Calculated properties

Q: What does PET-MAD-S 1.6 (machine-learned potential) give for RuCoPtSi6 (space group Imm2) (+0.75% biaxial strain in the (100) plane) (remark: doubtful: it relaxed to a cell whose proportions differ from the given one's by over 8%)?
A: The V/N is 14 Å³ per atom.

Task: estimate the EAM (force field) result for L12 Fe3Ni (space group Pm-3m) (-0.5% uniaxial strain along [001]).
Answer: V/N 11 Å³ per atom